Simulation summary

WC gives löllingite-type RuAs2 an orientationally averaged effective hole mass (harmonic average) of 0.284 m₀. vdW-DF-cx gives LaBiAl2O6 in P4/nbm a heat of formation of -3.03 eV/atom. PET-OMat-S (machine-learned potential) predicts that AuIn2Sb2 in C2/c, monoclinic has a shear modulus (VRH average) of 17.58 GPa and a Hill Young's modulus EH of 47.90 GPa. GGA-PBE predicts that LaF3 in Pnma, orthorhombic (-1% [100] uniaxial strain) has an E_strain of 0.417 meV atom⁻¹ and a uniaxial stress (+ tensile, − compressive) of -0.921 GPa. GGA-PBEsol gives FeB-type TiSi (-0.5% [010] uniaxial strain) a mean atomic volume of 14.5 Å3/atom. GGA-PBEsol predicts that AgMgAuSn in F-43m (on the lattice of LiMgAuSn) has a DOS within ~0.2 eV of EF of 0.287 states/eV per atom and a mean Fermi speed of 8.821 10⁵ m/s. GGA-PBEsol predicts that KCuTiN2 in P-4m2, tetragonal (remark: without LO-TO splitting) has a highest optical phonon frequency at Γ of 542 cm^-1. GGA-PBE predicts that RuAu4 in R-3m, rhombohedral has a DOS within ~0.2 eV of EF of 0.677 states/eV per atom, a spin polarisation of the electronic states near the Fermi level of 3.85 % and a maximum local spin moment of 0.903 μ_B. GGA-PBEsol predicts that CoCu3Al3 in R3m, rhombohedral (+2.4% biaxial (0001) strain at constant perpendicular cell length) has an average nearest-neighbor distance of 2.528 Å, a shortest Cu nearest-neighbour distance of 2.560 Å and a longest center-to-vertex distance in the Cu coordination polyhedron of 2.758 Å. PBEsol+U gives MgGdGa in P-62m a maximum local spin moment of 6.916 μ_B. GGA-PBE predicts that Co2Pt2VGe in P-6m2 (remark: doubtful) has a net magnetic moment μ of 0.32 μB per atom. r²SCAN+rVV10 predicts that Cr3RuCN3 in P3m1, trigonal (constrained to the Mo3RuCN3 lattice) has a net magnetic moment μ of 0.57 μB per atom. GGA-PBEsol gives Pb3Si5C4 in P3m1, trigonal (under an applied pressure of 4 GPa) a DOS within ~0.4 eV of EF of 0.197 states/eV per atom. PET-OMat-S (machine-learned potential) predicts that ScZn2Se3F in P-6m2, hexagonal has a mean atomic volume of 18.1 Å3/atom. optB88-vdW gives AuCuSn2 in Imm2, orthorhombic (-1.5% [010] uniaxial strain) a DOS within ~0.2 eV of EF of 0.344 states/eV per atom, an E_strain of 1.553 meV atom⁻¹ and a uniaxial stress (+ tensile, − compressive) of -1.589 GPa. PBE+U gives SrVSiO5 in C2/c, monoclinic a mean atomic volume of 12.4 Å3/atom. r²SCAN predicts that InAlO3 in R-3c has a heat of formation of -2.48 eV/atom. DFT-LDA gives MgCoO2 in P3m1, trigonal (remark: not the ground state) a net magnetic moment μ of 0.73 μB per atom. DFT-LDA predicts that PtSi in F-43m, cubic (under an applied pressure of 12 GPa) has a theoretical band gap Eg of 0.00 eV. In the lab, PtSi (phase not stated) at ambient pressure shows a band gap of 0 eV (metallic, no gap). PET-OMat-S (machine-learned potential) predicts that TaSe2 in R-3m, rhombohedral (remark: doubtful: it includes the strain energy of another functional's geometry) has a heat of formation of -0.76 eV/atom. BLYP predicts that GaB3N3As in Cm, monoclinic (remark: doubtful) has an orientationally averaged effective hole mass (harmonic average) of 0.404 m₀. GGA-PBEsol gives Ag2CuSn in Pmm2, orthorhombic ((001) plane strained biaxially by +0.8%) (remark: doubtful) an E_strain of 0.651 meV atom⁻¹. HSE06+D3(BJ) gives a two-dimensional (2D) nanosheet of ordered Hf0.75Ti0.25S2 a theoretical band gap Eg of 1.45 eV. optB88-vdW predicts that AuAlH4 in Cmmm, orthorhombic has a DOS within ~0.2 eV of EF of 0.010 states/eV per atom. GGA-PBE predicts that ZrO2 in P42/nmc (-3% biaxial strain in the (110) plane) has a cell parameter a of 3.591 Å, a lattice parameter c of 5.122 Å, a ρ of 6.200 g/cm3, an average nearest-neighbor distance of 2.080 Å, a shortest Zr nearest-neighbour distance of 2.080 Å and a longest center-to-vertex distance in the Zr coordination polyhedron of 2.080 Å. Experiment gives unstrained ZrO2 (tetragonal, P42/nmc) a = 5.11 Å (face-centred fluorite-type cell) and a density of 6.0939 g/cm³. GGA-PBEsol gives AuZnP3 in C2/m, monoclinic a DOS within ~0.2 eV of EF of 0.246 states/eV per atom. DFT-LDA predicts that ZrTi2Zn2Sn2 in Fmmm, orthorhombic ((010) plane strained biaxially by -2%) (remark: doubtful: the average over energy may be far from the value at the Fermi level itself, and can even change the other way) has a DOS within ~0.2 eV of EF of 0.679 states/eV per atom. GGA-PBE predicts that TaVC2 in P-6m2 (+1% uniaxial strain along [0001]) (remark: doubtful) has a mean Fermi speed of 3.404 10⁵ m/s. MACE-MPA-0 (machine-learned potential) predicts that HfTi2C3 in P-3m1, trigonal (remark: without LO-TO splitting) has a highest optical phonon frequency at Γ of 644 cm^-1. GGA-PBEsol predicts that InPO4 in P3121 (+3% shear strain between [1-100] and [11-20]) has an E_strain of 0.289 meV atom⁻¹ and a shearing stress (τ) of 0.222 GPa. GGA-PBE predicts that Y3Si6N11 in P4bm, tetragonal (+2% [001] uniaxial strain) has an electron effective mass of 0.94 m₀. GGA-PBE predicts that ordered Sn0.75Si0.25Se2 in Immm, orthorhombic (remark: doubtful: the result may have an error that comes from the set-up or the analysis) has a mean distance between the Se site and its first-shell neighbors of 2.635 Å.